DFT results

PtCoBr6 (space group C2/m, no. 12), spins alternating (001) planes by LDA → largest spin moment on one atom 2.285 μB
SO2 (space group P42/mnm, no. 136) by RPA@r2SCAN → energy relative to the Aea2 structure 1337 meV/atom